First-principles data

When polar orthorhombic (Pca21) Hf0.5Zr0.5O2 with Ge on 6.25% of the cation sites ((111) film at -1% biaxial strain, one quasi-random Hf15Zr15Ge2O64 cell) is calculated with r2SCAN+rVV10, the mean Bader net atomic charge on germanium is 2.52 e, the mean Bader net atomic charge on hafnium is 2.73 e, the mean Bader net atomic charge on zirconium is 2.69 e and the mean Bader net atomic charge on oxygen is -1.35 e.